Calculated properties

Q: What does TASK give for an O vacancy with Mg in place of Hf beside it near the interface of amorphous HfO2 on amorphous SiO2 (at a depth of 0.3 Å in amorphous HfO2 from interface 1) (remark: one site in one model; a metastable level in HSE06; the same calculation in HSE06 missed its lab check)?
A: The transition level above valence band of amorphous HfO2 (-1/-2) is 3.35 eV.